{"compound": "R3m-phase InGaZnO4 doped on the Zn site at Ge/(Ge + Zn) = 25 at.% (3.1×10²¹ Ge atoms/cm³)", "system": "crystalline, separate Ga and Zn layers, periodic dopants (q = 0), undoped r2SCAN cell, w/o SOC", "method": "TASK on r2SCAN geometries", "remark": "not checked against measurements; the valence band edge is ill-defined", "shift caused by doping in the lowest of the levels split from the top of the valence band [eV]": -1.071, "spectral weight (SW) of the lowest of the levels split from the top of the valence band [%]": 25, "change in energy with doping of the next-to-lowest level arising from valence band edge splitting [eV]": -0.496, "spectral weight of the second-lowest sublevel of the split valence band edge [%]": 44}
{"compound": "crystalline silicon (Fd-3m) with 7.7×10²⁰ cm⁻³ of indium impurities occupying 1.56% of the lattice sites", "system": "periodic dopants in the neutral charge state, lattice vectors of the r2SCAN-relaxed undoped host, spin-orbit effects omitted", "method": "LAK on r2SCAN geometries", "remark": "not checked against measurements", "shift caused by doping in the lowest of the levels split from the top of the valence band [eV]": -0.613, "spectral weight (SW) of the lowest of the levels split from the top of the valence band [%]": 18, "change in energy with doping of the next-to-lowest level arising from valence band edge splitting [eV]": 0.222, "spectral weight of the second-lowest sublevel of the split valence band edge [%]": 81}
{"compound": "4H-SiC (P63mc) with N on 6.25% of the Si sites (3.0×10²¹ cm⁻³)", "system": "periodic array of neutral dopants, site beside 4 C (quasi-cubic), at the undoped r2SCAN lattice, site symmetry m, no spin-orbit coupling", "method": "LAK on r2SCAN geometries", "remark": "not checked against measurements; another form is close in energy, and other methods may prefer it; the valence band edge is ill-defined", "minority-spin VB edge shift (doped − undoped), lowest split level [eV]": -0.328, "spectral weight of the lowest VBM-derived level (minority spin) [%]": 15, "energy of the second-lowest minority-spin VBM-derived level relative to the undoped VBM [eV]": -0.147, "spectral weight of the 2nd-lowest sublevel of the split VB edge for minority spin [%]": 8, "shift on doping of the third-lowest level into which the valence band edge splits (minority spin) [eV]": 0.006, "spectral weight of the third-lowest level into which the valence band edge splits (minority spin) [%]": 46}
{"compound": "N-site-doped GaN (P63mc, [Si]/([Si]+[N]) = 2.78%, N_Si = 1.2×10²¹ cm⁻³)", "system": "periodic dopants in the neutral charge state, lattice vectors of the r2SCAN-relaxed undoped host, spin-orbit effects omitted", "method": "LAK on r2SCAN geometries", "remark": "not checked against measurements; the valence band edge is ill-defined", "majority-spin VB edge shift (doped − undoped), lowest split level [eV]": -0.136, "weight of the valence band maximum (VBM) state in its lowest split level, majority spin [%]": 73, "ΔE on doping, 2nd-lowest split VBM level (majority spin) [eV]": 0.945, "majority-spin spectral weight carried by the second-lowest level arising from the splitting of the valence band maximum (VBM) [%]": 20}
{"compound": "heavily Hf-doped ZnO (P6₃mc) at a doping level of 5.9×10²⁰ cm⁻³ (1.39% of Zn replaced)", "system": "periodic dopants in the neutral charge state, lattice vectors of the r2SCAN-relaxed undoped host, spin-orbit effects omitted", "method": "TASK on r2SCAN geometries", "remark": "not checked against measurements", "shift caused by doping in the lowest of the levels split from the top of the valence band [eV]": -0.304, "spectral weight (SW) of the lowest of the levels split from the top of the valence band [%]": 17, "change in energy with doping of the next-to-lowest level arising from valence band edge splitting [eV]": 0.061, "spectral weight of the second-lowest sublevel of the split valence band edge [%]": 75}
{"compound": "R3m-phase InGaZnO4 doped on the Zn site at Sb/(Sb + Zn) = 25 at.% (3.1×10²¹ Sb atoms/cm³)", "system": "host crystal with unmixed Ga and Zn layers at its undoped r2SCAN lattice constants, regularly spaced neutral dopants on sites with mirror symmetry only, without spin-orbit effects", "method": "r²SCAN", "remark": "not checked against measurements; its carriers are neither clearly free nor bound; the valence band edge is ill-defined", "shift caused by doping in the lowest of the levels split from the top of the valence band [eV]": -0.980, "spectral weight (SW) of the lowest of the levels split from the top of the valence band [%]": 7, "change in energy with doping of the next-to-lowest level arising from valence band edge splitting [eV]": -0.769, "spectral weight of the second-lowest sublevel of the split valence band edge [%]": 12, "shift on doping of the third-lowest level into which the valence band edge splits [eV]": -0.430, "spectral weight of the third-lowest level into which the valence band edge splits [%]": 43}
{"compound": "In2O3 (cubic, Ia-3) with a substitutional Si content of 9.5×10²⁰/cm³ (3.12% of In lattice sites)", "system": "neutral dopants periodically arranged on sites of symmetry -3 with 6-fold oxygen coordination, undoped lattice constants from r2SCAN, SOC omitted", "method": "HSE06 on r2SCAN geometries", "remark": "not checked against measurements; another form is close in energy, and other methods may prefer it", "shift caused by doping in the lowest of the levels split from the top of the valence band [eV]": -0.301, "spectral weight (SW) of the lowest of the levels split from the top of the valence band [%]": 7, "change in energy with doping of the next-to-lowest level arising from valence band edge splitting [eV]": 0.032, "spectral weight of the second-lowest sublevel of the split valence band edge [%]": 82}
{"compound": "Si (Fd-3m) with N on 0.781% of the Si sites (3.9×10²⁰ cm⁻³)", "system": "periodic array of neutral dopants, at the undoped r2SCAN lattice, site symmetry 3m, no spin-orbit coupling", "method": "TASK on r2SCAN geometries", "remark": "not checked against measurements; another form is close in energy, and other methods may prefer it", "majority-spin VB edge shift (doped − undoped), lowest split level [eV]": -0.037, "weight of the valence band maximum (VBM) state in its lowest split level, majority spin [%]": 63, "ΔE on doping, 2nd-lowest split VBM level (majority spin) [eV]": 0.054, "majority-spin spectral weight carried by the second-lowest level arising from the splitting of the valence band maximum (VBM) [%]": 30}
{"compound": "1.5×10²¹ cm⁻³ In-doped Si3Ge (P-4m2 host, Si-site dopant fraction 4.17%)", "system": "ordered alloy, periodic array of neutral dopants, site beside 2 Si and 2 Ge, at the undoped r2SCAN lattice, site symmetry mm2, no spin-orbit coupling", "method": "TASK on r2SCAN geometries", "remark": "not checked against measurements; another form is close in energy, and other methods may prefer it", "shift caused by doping in the lowest of the levels split from the top of the valence band [eV]": 0.275, "spectral weight (SW) of the lowest of the levels split from the top of the valence band [%]": 43, "change in energy with doping of the next-to-lowest level arising from valence band edge splitting [eV]": 0.333, "spectral weight of the second-lowest sublevel of the split valence band edge [%]": 42}
{"compound": "O-site-doped ZnO (P63mc, [I]/([I]+[O]) = 6.25%, N_I = 2.6×10²¹ cm⁻³)", "system": "periodic dopants in the neutral charge state, lattice vectors of the r2SCAN-relaxed undoped host, spin-orbit effects omitted", "method": "LAK on r2SCAN geometries", "remark": "not checked against measurements", "shift caused by doping in the lowest of the levels split from the top of the valence band [eV]": -0.164, "spectral weight (SW) of the lowest of the levels split from the top of the valence band [%]": 12, "change in energy with doping of the next-to-lowest level arising from valence band edge splitting [eV]": 0.107, "spectral weight of the second-lowest sublevel of the split valence band edge [%]": 64}
{"compound": "4H polytype of SiC (P6₃mc) in which germanium occupies 0.781% of the carbon sites (3.8×10²⁰ dopants per cm³)", "system": "periodic neutral impurity centers of 3m symmetry, pseudo-cubic site with a first shell of 4 Si, pristine r2SCAN lattice vectors, non-SOC calculation", "method": "TASK on r2SCAN geometries", "remark": "not checked against measurements; another form is close in energy, and other methods may prefer it; the valence band edge is ill-defined", "shift caused by doping in the lowest of the levels split from the top of the valence band [eV]": -0.071, "spectral weight (SW) of the lowest of the levels split from the top of the valence band [%]": 75, "change in energy with doping of the next-to-lowest level arising from valence band edge splitting [eV]": 0.447, "spectral weight of the second-lowest sublevel of the split valence band edge [%]": 20}
{"compound": "3C-SiC (F-43m) with Ga on 0.926% of the Si sites (4.5×10²⁰ cm⁻³)", "system": "periodic array of neutral dopants, at the undoped r2SCAN lattice, no spin-orbit coupling", "method": "TASK on r2SCAN geometries", "remark": "not checked against measurements", "shift caused by doping in the lowest of the levels split from the top of the valence band [eV]": -0.224, "spectral weight (SW) of the lowest of the levels split from the top of the valence band [%]": 14, "change in energy with doping of the next-to-lowest level arising from valence band edge splitting [eV]": 0.072, "spectral weight of the second-lowest sublevel of the split valence band edge [%]": 85}
{"compound": "1.5×10²¹ cm⁻³ N-doped Si3Ge (P-4m2 host, Si-site dopant fraction 4.17%)", "system": "ordered alloy, periodic array of neutral dopants, site beside 4 Si, at the undoped r2SCAN lattice, site symmetry m, no spin-orbit coupling", "method": "HSE06 on r2SCAN geometries", "remark": "not checked against measurements; another form is close in energy, and other methods may prefer it", "minority-spin VB edge shift (doped − undoped), lowest split level [eV]": -0.121, "spectral weight of the lowest VBM-derived level (minority spin) [%]": 57, "energy of the second-lowest minority-spin VBM-derived level relative to the undoped VBM [eV]": 0.005, "spectral weight of the 2nd-lowest sublevel of the split VB edge for minority spin [%]": 24}
{"compound": "heavily Zn-doped GaN (P6₃mc) at a doping level of 6.1×10²⁰ cm⁻³ (1.39% of Ga replaced)", "system": "periodic dopants in the neutral charge state, lattice vectors of the r2SCAN-relaxed undoped host, spin-orbit effects omitted", "method": "LAK on r2SCAN geometries", "remark": "not checked against measurements", "shift caused by doping in the lowest of the levels split from the top of the valence band [eV]": -0.167, "spectral weight (SW) of the lowest of the levels split from the top of the valence band [%]": 19, "change in energy with doping of the next-to-lowest level arising from valence band edge splitting [eV]": 0.105, "spectral weight of the second-lowest sublevel of the split valence band edge [%]": 78}
{"compound": "4H polytype of SiC (P6₃mc) in which tin occupies 1.56% of the carbon sites (7.6×10²⁰ dopants per cm³)", "system": "periodic supercell, dopant charge state q = 0, h site next to 4 Si, undoped r2SCAN cell parameters, site point group 3m, SOC not included", "method": "LAK on r2SCAN geometries", "remark": "not checked against measurements; another form is close in energy, and other methods may prefer it", "shift caused by doping in the lowest of the levels split from the top of the valence band [eV]": -0.140, "spectral weight (SW) of the lowest of the levels split from the top of the valence band [%]": 80, "change in energy with doping of the next-to-lowest level arising from valence band edge splitting [eV]": 1.024, "spectral weight of the second-lowest sublevel of the split valence band edge [%]": 15}
{"compound": "ZnO (P63mc) with Zr on 1.39% of the Zn sites (5.9×10²⁰ cm⁻³)", "system": "periodic array of neutral dopants, at the undoped r2SCAN lattice, no spin-orbit coupling", "method": "LAK on r2SCAN geometries", "remark": "not checked against measurements", "shift caused by doping in the lowest of the levels split from the top of the valence band [eV]": -0.298, "spectral weight (SW) of the lowest of the levels split from the top of the valence band [%]": 17, "change in energy with doping of the next-to-lowest level arising from valence band edge splitting [eV]": 0.058, "spectral weight of the second-lowest sublevel of the split valence band edge [%]": 74}
{"compound": "Te-doped 3C-SiC (F-43m) with 3.12% of the C sites substituted (1.5×10²¹ cm⁻³)", "system": "periodic dopants in the neutral charge state, lattice vectors of the r2SCAN-relaxed undoped host, spin-orbit effects omitted", "method": "TASK on r2SCAN geometries", "remark": "not checked against measurements", "shift caused by doping in the lowest of the levels split from the top of the valence band [eV]": -0.811, "spectral weight (SW) of the lowest of the levels split from the top of the valence band [%]": 10, "change in energy with doping of the next-to-lowest level arising from valence band edge splitting [eV]": 0.060, "spectral weight of the second-lowest sublevel of the split valence band edge [%]": 88}
{"compound": "Tl-substituted SiGe (F-43m, Si-site dopant fraction 6.25%, dopant concentration 1.5×10²¹ cm⁻³)", "system": "neutral dopants arranged periodically in an ordered alloy, fixed undoped r2SCAN cell, without spin-orbit interaction", "method": "TASK on r2SCAN geometries", "remark": "not checked against measurements", "shift caused by doping in the lowest of the levels split from the top of the valence band [eV]": -0.993, "spectral weight (SW) of the lowest of the levels split from the top of the valence band [%]": 14, "change in energy with doping of the next-to-lowest level arising from valence band edge splitting [eV]": 0.350, "spectral weight of the second-lowest sublevel of the split valence band edge [%]": 82}
{"compound": "2H-WSe2:N (P63/mmc, [N] = 5.0×10²⁰ cm⁻³, 1.56% of Se sites)", "system": "bulk layered host at its undoped r2SCAN+rVV10 lattice constants, regularly spaced neutral dopants, without spin-orbit effects", "method": "TASK on r2SCAN+rVV10 geometries", "remark": "not checked against measurements; its carriers are neither clearly free nor bound; the valence band edge is ill-defined", "minority-spin VB edge shift (doped − undoped), lowest split level [eV]": -0.450, "spectral weight of the lowest VBM-derived level (minority spin) [%]": 26, "energy of the second-lowest minority-spin VBM-derived level relative to the undoped VBM [eV]": 0.250, "spectral weight of the 2nd-lowest sublevel of the split VB edge for minority spin [%]": 71}
{"compound": "4H polytype of SiC (P6₃mc) in which antimony occupies 1.56% of the carbon sites (7.6×10²⁰ dopants per cm³)", "system": "periodic supercell, dopant charge state q = 0, h site next to 4 Si, undoped r2SCAN cell parameters, site point group 3m, SOC not included", "method": "LAK on r2SCAN geometries", "remark": "not checked against measurements; another form is close in energy, and other methods may prefer it; the valence band edge is ill-defined", "shift caused by doping in the lowest of the levels split from the top of the valence band [eV]": -0.200, "spectral weight (SW) of the lowest of the levels split from the top of the valence band [%]": 56, "change in energy with doping of the next-to-lowest level arising from valence band edge splitting [eV]": 0.372, "spectral weight of the second-lowest sublevel of the split valence band edge [%]": 40}
{"compound": "heavily N-doped Si3Ge (P-4m2) with 2.08% substitution on the Si sublattice (7.5×10²⁰ cm⁻³)", "system": "ordered alloy, periodic array of neutral dopants, site beside 4 Si, at the undoped r2SCAN lattice, site symmetry m, no spin-orbit coupling", "method": "LAK on r2SCAN geometries", "remark": "not checked against measurements", "majority-spin VB edge shift (doped − undoped), lowest split level [eV]": -0.134, "weight of the valence band maximum (VBM) state in its lowest split level, majority spin [%]": 13, "ΔE on doping, 2nd-lowest split VBM level (majority spin) [eV]": -0.084, "majority-spin spectral weight carried by the second-lowest level arising from the splitting of the valence band maximum (VBM) [%]": 45, "shift on doping of the third-lowest level into which the valence band edge splits (majority spin) [eV]": 0.136, "spectral weight of the third-lowest level into which the valence band edge splits (majority spin) [%]": 30}
{"compound": "2H-WSe2:N (P63/mmc, [N] = 6.7×10²⁰ cm⁻³, 2.08% of Se sites)", "system": "bulk layered host at its undoped r2SCAN+rVV10 lattice constants, regularly spaced neutral dopants, without spin-orbit effects", "method": "r2SCAN on r2SCAN+rVV10 geometries", "remark": "not checked against measurements; its carriers are neither clearly free nor bound; the valence band edge is ill-defined", "minority-spin VB edge shift (doped − undoped), lowest split level [eV]": -0.491, "spectral weight of the lowest VBM-derived level (minority spin) [%]": 24, "energy of the second-lowest minority-spin VBM-derived level relative to the undoped VBM [eV]": 0.229, "spectral weight of the 2nd-lowest sublevel of the split VB edge for minority spin [%]": 71}
{"compound": "4H polytype of SiC (P6₃mc) in which aluminum occupies 1.56% of the carbon sites (7.6×10²⁰ dopants per cm³)", "system": "periodic supercell, dopant charge state q = 0, h site next to 4 Si, undoped r2SCAN cell parameters, site point group 3m, SOC not included", "method": "r²SCAN", "remark": "not checked against measurements; another form is close in energy, and other methods may prefer it", "majority-spin VB edge shift (doped − undoped), lowest split level [eV]": -0.126, "weight of the valence band maximum (VBM) state in its lowest split level, majority spin [%]": 82, "ΔE on doping, 2nd-lowest split VBM level (majority spin) [eV]": 1.074, "majority-spin spectral weight carried by the second-lowest level arising from the splitting of the valence band maximum (VBM) [%]": 14}
{"compound": "GaN (P63mc) with Zn on 2.08% of the Ga sites (9.2×10²⁰ cm⁻³)", "system": "periodic array of neutral dopants, at the undoped r2SCAN lattice, no spin-orbit coupling", "method": "r²SCAN", "remark": "not checked against measurements", "shift caused by doping in the lowest of the levels split from the top of the valence band [eV]": -0.363, "spectral weight (SW) of the lowest of the levels split from the top of the valence band [%]": 10, "change in energy with doping of the next-to-lowest level arising from valence band edge splitting [eV]": 0.108, "spectral weight of the second-lowest sublevel of the split valence band edge [%]": 88}